Calculated properties

Formula; Space group; Case; Theory; Remark; Ionization potential [eV]
ordered MoSe1.75S0.25; -; atomically thin sheet; DFT-PBEsol; doubtful; 5.35
Bi3SbTe6; #6; atomically thin sheet, 2 monolayers; DFT (LDA); -; 5.18
In5GaSe4S2; #8; atomically thin sheet, 1 layer thick; PBEsol+D3(BJ); -; 6.00
alpha-LiGaO2; R-3m; (11-20) surface, 5.8 Å film; DFT-PBE; -; 5.97